According to r2SCAN+rVV10, a Cl atom (bonded to 2 Ti of the surface) of reacted HCl (split into Cl (on Ti) and H (on Si and Ti)) on bare, unpassivated (001) surface of the C54 polymorph of TiSi₂ (adsorbed at a surface density of 0.64 × 10¹⁴ per cm²) (remark: the thin slab distorts; the surface is metastable, as it has a lower form; includes a rearrangement of the slab; other products may be lower) has a shortest Cl–Ti bond length to the surface of 2.49 Å, a largest Cl(adsorbate)–Ti(surface) bond distance of 2.56 Å and a height above the topmost non-hydrogen atom of the adsorbate-free surface of 2.0 Å.